We ran r²SCAN on HSE06 geometries on Ag substituting for Zn next to S substituting for O in B4 zinc monoxide (charge 0, spin 1/2, about C3v symmetry, nucleus: Zn with 3 O at 1.95 to 1.96 Å and 1 S at 2.27 Å, 3.78 Å from the atom with the most spin, mean of 3 alike) and found that its ⁶⁷Zn quadrupolar coupling constant C_Q is 12.6 MHz and its Voronoi spin population of the atom is 0.008 electrons.
When N substituting for O next to Zn substituting for In in bixbyite diindium trioxide (charge -1, spin 1/2, on the In site with 6 O at a mean 2.19 Å, about C1 symmetry, nucleus: Zn with 5 O at 2.01 to 2.22 Å, part of the defect, 2.63 Å from the atom with the most spin) is calculated with HSE06 (remark: the sign means little, as η is near 1), the ⁶⁷Zn quadrupolar coupling constant C_Q is 10.9 MHz and the electric field gradient asymmetry parameter is 0.98.